First-principles data

Q: What does GGA-PBEsol give for cubic InPb3 in Fm-3m?
A: The volume is 29.0 A^3/atom.

Q: What does GGA-PBEsol give for monoclinic TiSiO4 in P2 (uniaxially strained by +1.5% along [010])?
A: The volume is 16.0 A^3/atom.

Q: What does GGA-PBEsol give for monoclinic ordered InP0.75As0.25 in Cm?
A: The volume is 26.0 A^3/atom.

Q: What does MACE-MPA-0 (machine-learned potential) give for tetragonal FeMnNiPt in P4/mmm (remark: without LO-TO splitting)?
A: The highest Γ-point phonon frequency is 259 cm-1.

Q: What does GGA-PBEsol give for Sr2NbTiO6 in P4/mmm (-1% biaxial strain in the (001) plane)?
A: The volume is 12.2 A^3/atom.

Task: estimate the GGA-PBEsol result for cubic CuIn5Se8 in F-43m.
Answer: enthalpy of formation -0.47 eV/atom

Task: estimate the PET-OMAD-S (machine-learned potential) result for cubic Mo6PtSi in Pm-3.
Answer: volume 14.8 A^3/atom

Q: What does LDA give for monoclinic La2Sc2InN5 in C2/m?
A: The D_calc is 6.619 g cm⁻³, the mean NN distance is 2.292 Å, the lattice parameter along the a axis is 11.07 Å, the unit-cell edge length b is 3.368 Å, the unit cell dimension c is 8.417 Å and the β angle of the conventional unit cell is 117.9 deg.

Task: estimate the LDA result for orthorhombic RuVO4 in Cmmm.
Answer: enthalpy of formation -2.11 eV/atom

Task: estimate the r²SCAN result for orthorhombic BaSrHf2O6 in Amm2.
Answer: enthalpy of formation -3.50 eV/atom

Task: estimate the LDA result for a two-dimensional structure of SnSe (+1.5% in-plane biaxial strain).
Answer: E_strain 4.112 meV/atom and mean in-plane 2D stress (positive = tensile) 0.940 N/m

Task: estimate the r²SCAN result for Na3B2Ta2NbO12 in Amm2.
Answer: D_calc 4.840 g cm⁻³, mean NN distance 1.819 Å, lattice parameter along the a axis 3.865 Å, unit-cell edge length b 15.05 Å, unit cell dimension c 8.694 Å and mean bond length between the Na site and its 17 nearest neighbours 3.029 Å

Q: What does RPBE give for CuAu-ordered Ga0.5Al0.5N (under biaxial strain of -0.5% in the (110) plane)?
A: The calculated energy gap is 2.71 eV.

Task: estimate the GGA-PBEsol result for Li2IrReO6 in R3 (-2% biaxial strain in the (0001) plane).
Answer: E_strain 5.418 meV/atom and mean in-plane normal stress in the tension-positive convention -4.145 GPa

Q: What does r²SCAN give for monoclinic TaVO5 in P2_1/m (pressure: 5 GPa)?
A: The calculated lowest direct band-gap energy E_dir is 2.040 eV.

Task: estimate the GGA-PBE result for InGaBi2 in P4/mmm (+3% biaxial strain in the (001) plane).
Answer: calculated energy gap 0.00 eV

Q: What does r²SCAN give for rhombohedral W2CTa in R-3m?
A: The enthalpy of formation is 0.00 eV/atom.

Q: What does MACE-MPA-0 (machine-learned potential) give for NbTi2MoN4 in P4/mmm?
A: The elastic stiffness constant C44 is 47.25 GPa.

Task: estimate the MACE-MPA-0 (machine-learned potential) result for tetragonal CdAuSb in P4/nmm.
Answer: volume 26.0 A^3/atom

Q: What does r²SCAN give for rhombohedral ordered Sc0.5In0.5N in R-3m (under biaxial strain of +1% in the (0001) plane)?
A: The volume is 12.2 A^3/atom.

Q: What does rev-vdW-DF2 give for rhombohedral Ge2C3 in R3m?
A: The volume is 11.3 A^3/atom.

Task: estimate the r²SCAN result for orthorhombic NaCrVO5 in Pmn2_1.
Answer: net spin moment 0.00 μB/atom

Q: What does WC give for trigonal Na4PtPdC4 in P-3m1 (remark: doubtful: it includes the strain energy of another functional's geometry)?
A: The enthalpy of formation is 0.08 eV/atom.

Q: What does GGA-PBEsol give for orthorhombic TaNb5As2P4 in Imm2 (uniaxially strained by -0.5% along [001])?
A: The DOS near E_F (about ±0.4 eV) is 0.261 states/eV per atom, the E_strain is 0.320 meV/atom and the axial stress under uniaxial loading (tensile positive) is -1.024 GPa.

Q: What does LAK give for ilmenite CdSnO3 (remark: doubtful: it includes the strain energy of another functional's geometry)?
A: The enthalpy of formation is -1.77 eV/atom.

Q: What does r²SCAN give for V2AlC MAX phase (uniaxially strained by -1.2% along [11-20])?
A: The unit cell dimension c is 13.16 Å, the D_calc is 4.979 g cm⁻³, the mean NN distance is 2.184 Å, the distance from aluminum to the closest atom in its first coordination shell is 2.718 Å, the maximum first-shell Al–neighbour separation r_max is 2.882 Å and the mean strain normal to the load axis is 0.262 %.
When unstrained V2AlC (MAX phase, P63/mmc) is measured, a = 2.91, c = 13.19 Å and the density is 4.87 g/cm³ (single crystal, theoretical density from lattice constants).

Task: estimate the r²SCAN result for rhombohedral BaSnF6 in R-3 (under biaxial strain of -0.75% in the (0001) plane) (remark: doubtful).
Answer: hole effective mass (harmonic mean over directions) 7.022 m₀

Task: estimate the GGA-PBE result for tetragonal CoRuAl2 in P4/mmm (uniaxially strained by +3% along [001]).
Answer: volume 12.8 A^3/atom

Task: estimate the PBEsol+D3+SOC result for hexagonal Ag2CuSn in P-6m2 (remark: doubtful).
Answer: DOS near E_F (about ±0.2 eV) 0.339 states/eV per atom

Q: What does GFN1-xTB (tight binding) give for orthorhombic AlB5N6 in Amm2 (remark: doubtful: it relaxed to a cell whose proportions differ from the given one's by over 8%)?
A: The volume is 11.0 A^3/atom.

Q: What does PET-OMAD-S (machine-learned potential) give for trigonal SnGe11 in P3m1?
A: The minimum optical phonon frequency ω_min at the Γ point (imaginary modes negative) is 31.97 cm-1.

Q: What does LDA give for trigonal ReSn2S3Se3 in P3m1?
A: The DOS near E_F (about ±0.2 eV) is 0.410 states/eV per atom.